Computed values

monoclinic AlAu8 (#12) by TM => reflectivity at 589 nm 65.18 %, optical constant n at 589 nm 0.991, imaginary refractive index (589 nm) 2.724, optical constant n at 193 nm 1.701, imaginary refractive index (193 nm) 1.444
Ti2SnMoS8 (Pmm2), on the lattice of Ti2VMoS8 by rev-vdW-DF2 => reflectivity at 589 nm 33.99 %, optical constant n at 589 nm 2.861, optical constant n at 193 nm 1.724, imaginary refractive index (193 nm) 2.236
hexagonal Mo2Si (#189) by r2SCAN => reflectivity at 589 nm 61.87 %, optical constant n at 589 nm 4.062, imaginary refractive index (589 nm) 4.122, optical constant n at 193 nm 1.830, imaginary refractive index (193 nm) 2.331
tetragonal Ba2O4Tc (#139) by r2SCAN => reflectivity at 589 nm 5.656 %, optical constant n at 589 nm 1.620, imaginary refractive index (589 nm) 0.061, optical constant n at 193 nm 2.501, imaginary refractive index (193 nm) 0.692
orthorhombic AsCaCu4Sb (#65) by PBEsol => reflectivity at 589 nm 54.26 %, optical constant n at 589 nm 3.100, imaginary refractive index (589 nm) 3.209, optical constant n at 193 nm 1.449, imaginary refractive index (193 nm) 2.032
TiW2Al5 (P4/mmm) by TASK => reflectivity at 589 nm 50.76 %, optical constant n at 589 nm 4.121, imaginary refractive index (589 nm) 2.693, optical constant n at 193 nm 1.910, imaginary refractive index (193 nm) 2.050
V4Mo3Ru (P4/mmm) by LDA => reflectivity at 589 nm 64.09 %, optical constant n at 589 nm 3.821, imaginary refractive index (589 nm) 4.396, optical constant n at 193 nm 0.782, imaginary refractive index (193 nm) 2.957
rhombohedral F6PdZr (#148), under 6 GPa pressure by PBEsol => reflectivity at 589 nm 5.339 %, optical constant n at 589 nm 1.601, imaginary refractive index (589 nm) 0.009, optical constant n at 193 nm 1.525, imaginary refractive index (193 nm) 0.182
Nb8AlCo3Mo4 (Pm-3m) by PBEsol => reflectivity at 589 nm 65.04 %, optical constant n at 589 nm 4.365, imaginary refractive index (589 nm) 4.600, optical constant n at 193 nm 0.900, imaginary refractive index (193 nm) 2.934
orthorhombic Al3InN2P2 (#35) by PBEsol => reflectivity at 589 nm 26.38 %, optical constant n at 589 nm 3.049, imaginary refractive index (589 nm) 0.413, optical constant n at 193 nm 2.220, imaginary refractive index (193 nm) 2.319
cubic In12Mn (#204), under 3 GPa pressure by r2SCAN => reflectivity at 589 nm 84.96 %, optical constant n at 589 nm 1.627, imaginary refractive index (589 nm) 6.031, optical constant n at 193 nm 0.223, imaginary refractive index (193 nm) 1.947
orthorhombic S2Sb2Se (#71) by mBJ => reflectivity at 589 nm 53.21 %, optical constant n at 589 nm 4.973, imaginary refractive index (589 nm) 2.614, optical constant n at 193 nm 1.071, imaginary refractive index (193 nm) 1.388
PtNi8 (I4/mmm) by r2SCAN => reflectivity at 589 nm 69.91 %, optical constant n at 589 nm 2.346, imaginary refractive index (589 nm) 4.471, optical constant n at 193 nm 1.363, imaginary refractive index (193 nm) 1.936
orthorhombic CV2W (#63) by MS-B86bl => reflectivity at 589 nm 58.35 %, optical constant n at 589 nm 3.791, imaginary refractive index (589 nm) 3.668, optical constant n at 193 nm 1.770, imaginary refractive index (193 nm) 2.530
AuIn2SnBi (P3m1) by PBEsol => reflectivity at 589 nm 80.48 %, optical constant n at 589 nm 1.472, imaginary refractive index (589 nm) 4.904, optical constant n at 193 nm 0.539, imaginary refractive index (193 nm) 1.829
B2 InPd, (110)-plane biaxial strain: +2.4% by GAM => reflectivity at 589 nm 51.58 %, optical constant n at 589 nm 2.049, imaginary refractive index (589 nm) 2.762, optical constant n at 193 nm 1.158, imaginary refractive index (193 nm) 2.041